compound  space group  system  theory  remark  phonon mean free path (MFP) at which cumulative κ reaches 50% of the total [nm]
GaInZnO4  R3m  Mg substituting for Zn, ordered crystal model, 1E20/cm3 uncharged defects, 300 K, relaxation-time approx.  PBEsol (partly with r²SCAN force constants) + T-matrix and Boltzmann transport  the same calculation in r2SCAN missed its lab check; the real, disordered material conducts heat much less well  190